1. Cu2ZnSiS4 [Pc], -1.5% uniaxial strain along [100], other dimensions held: HSE06 computed bandgap energy 3.22 eV; vs experiment: unstrained Cu2ZnSiS4 (α, orthorhombic): band gap = 3.25 eV